Simulation summary

At the SevenNet-0+D3(BJ) (machine-learned potential) level, LaY<sub>3</sub>Al<sub>4</sub>O<sub>12</sub> in #229 (remark: doubtful: the cell and its end members may not have kept one structure) shows an energy of mixing from LaAlO3 and YAlO3 in the Pm-3m structure of 1.497 meV/atom. At the DFT (r2SCAN) level, AlCu in #166 (remark: doubtful) shows a mean Fermi velocity of 7.987 10⁵ m/s. According to DFT (r2SCAN), the (11-20) facet of AuCuSnBi in #156 (film 6.7 angstroms in thickness) (remark: doubtful: it includes the strain energy of another functional's geometry) has a surface energy of 0.7 J/m². According to rSCAN, Sn on the Hf site (site 1 of 2) in HfZrN<sub>2</sub> in #129 (dopant: Sn, 25%) has a density of states within about 0.4 eV of the Fermi level of 0.265 states/eV per atom. At the DFT (r2SCAN) level, the (11-20) facet of wurtzite InSb (film 4.6 angstroms in thickness) shows a surface energy of 0.4 J/m². At the HSE06@PBE level, O on the F site in KNaGeF<sub>6</sub> in #216 (dopant: O, 4.17%) shows a calculated gap between filled and empty levels of 3.874 eV, a net spin moment of the cell of 1 μB and a largest spin moment on one atom of 0.523 μB. According to DFT (PBEsol), the (001) surface of Pt3Au in C2/c (9.1 Å film) has a density of states within about 0.2 eV of the Fermi level of 1.283 states/eV per atom. According to DFT (PBE), a (100)-cut slab of GeO<sub>2</sub> (approximately 11 Å thick) has an ionization potential of 8.4 eV. According to DFT (PBE), GaSc<sub>3</sub>N<sub>4</sub> in #123 has a lattice constant a of 3.164 Å and a lattice constant c of 8.896 Å. At the PET-MAD-S 1.6 (machine-learned potential) level, the (001) facet of Ta<sub>2</sub>NbC<sub>3</sub> in #71 (film 18.9 angstroms in thickness) shows a surface energy of 3.6 J/m². According to DFT (PBEsol), Co on the Cr site in spinel CdCr<sub>2</sub>S<sub>4</sub> (dopant: Co, 12.5%) has a lattice constant a of 10.10 Å, a mean distance from the doped site to its 6 nearest neighbours of 2.276 Å and a change in volume per atom of -1.533 %. At the r2SCAN+rVV10 level, Al4Ga2As3I3 in Cm shows a density of states within about 0.4 eV of the Fermi level of 0.235 states/eV per atom. According to DFT (PBEsol), a (11-20)-cut slab of TaN (thickness ~7 Å, V replacing the outermost Ta atoms) has a spin polarisation near the Fermi level of 16.25 %. At the HSE06@PBE level, the (11-20) facet of KYS<sub>2</sub> in #166 (film 4.1 angstroms in thickness) shows an electron affinity of 2.0 eV. At the DFT (PBE) level, the (010) surface of Ge3SSeTe in Cm (4.0 Å film) shows a surface energy of 0.2 J/m². According to DFT (PBEsol), In on the Mg site (site 2 of 3) in MgZnO<sub>2</sub> in #8 (1 in every 6 substituted) has a substitution energy of 3.5 eV. According to DFT (PBEsol), Hg on the Al site in B2 RuAl in #221 (1 in every 16 substituted) has a density of states within about 0.4 eV of the Fermi level of 0.738 states/eV per atom. At the MACE-MPA-0 (machine-learned potential) level, MoWB<sub>8</sub> in #2 shows a volume of 9 Å³ per atom. According to PET-OMat-S (machine-learned potential), the (100) facet of Ni<sub>2</sub>GeSi in #4 (film 14.0 angstroms in thickness) has a surface energy of 0.5 J/m². At the LAK level, InAlO<sub>3</sub> in #8 (remark: doubtful: it includes the strain energy of another functional's geometry) shows a formation energy of -2.5 eV per atom. According to PBEsol+D3(BJ), a 2D sheet of MgZnCl<sub>4</sub> has an electron affinity of 3.0 eV. According to rev-vdW-DF2, a 2D sheet of YTe<sub>3</sub> in #63 (1L nanosheet) (remark: doubtful) has a density of states within about 0.2 eV of the Fermi level of 0.236 states/eV per atom. According to WC, NiO in R-3m has a largest spin moment on one atom of 1.294 μB. When it is measured, the ordered moment is 2 μB (rhombohedral, for Ni, neutron diffraction). At the DFT (PBEsol) level, the (11-20) facet of NiHgAl<sub>4</sub> in #166 (film 8.3 angstroms in thickness) shows a density of states within about 0.2 eV of the Fermi level of 0.432 states/eV per atom. At the PBEsol+D3(BJ) level, the (110) facet of zinc-blende GaN in #216 (film 9.6 angstroms in thickness) shows an electron affinity of 4.4 eV. In experiments on GaN (P63mc), the electron affinity is 4.1 eV. At the DFT (LDA) level, the (001) surface of stishovite (SiO2) in P42/mnm (8.0 Å film) shows an electron affinity of 4.3 eV. In experiments on SiO2 (amorphous), the electron affinity is 0.9 eV (300 K, approximate). At the DFT (PBE) level, the (11-20) facet of LiBaBi in #187 (film 12.1 angstroms in thickness) shows an ionization potential of 2.9 eV. At the DFT (r2SCAN) level, Cd substituting for Hg in LaHg in P4/mmm (under +3% of biaxial strain in the (001) plane, 25% Cd) shows a density of states within about 0.4 eV of the Fermi level of 1.094 states/eV per atom. At the AM05 level, Fe<sub>5</sub>Co<sub>2</sub>Ni<sub>3</sub> in #123 shows a density of states within about 0.4 eV of the Fermi level of 1.132 states/eV per atom, a spin polarisation near the Fermi level of -15.30 % and a largest spin moment on one atom of 2.561 μB. At the rigid-ion Morse (force field) level, the (001) facet of reidite (ZrSiO<sub>4</sub>) in #88 (film 10.6 angstroms in thickness) shows a surface energy of 1.7 J/m². At the DFT (r2SCAN) level, the (110) surface of Heusler VMn2Al in Fm-3m (4.1 Å film) (remark: doubtful: it includes the strain energy of another functional's geometry) shows a surface energy of 2.0 J/m². According to DFT (r2SCAN), Ge<sub>3</sub>Sb<sub>2</sub>S<sub>3</sub>Te<sub>3</sub> in #8 has a volume of 28 Å³ per atom.